First-principles data

r²SCAN molecular dynamics gives the recoil ejection of H from the surface of Si(100)-(2×1), with one OH and one H on each dimer, and every OH on the same side of the row (kick along the outward normal to the H atom, which has 1 H-Si bond to the surface and lies 0.64 Å below the highest atom, 1.18 nm² cell at 0 K, one trajectory after a recoil of 3.692 eV) a rise of the H (at 2.14 fs) of 0.53 Å, a rise of the H (at 4.92 fs) of 1.05 Å, a rise of the H (at 9.04 fs) of 1.56 Å and a rise of the H (at 14.85 fs) of 2.06 Å.
r²SCAN molecular dynamics gives the recoil ejection of H from the surface of initially bare W(110), then modified (added H: 10.6 per nm²) (kick along the outward normal to the H atom, which has 3 H-W bonds to the surface and is outermost, 0.85 nm² cell at 0 K, one trajectory after a recoil of 3.454 eV) a rise of the H (at 2.15 fs) of 0.54 Å, a rise of the H (at 4.65 fs) of 1.06 Å, a rise of the H (at 7.95 fs) of 1.58 Å, a rise of the H (at 12.65 fs) of 2.06 Å and a rise of the H (at 18.82 fs) of 2.51 Å.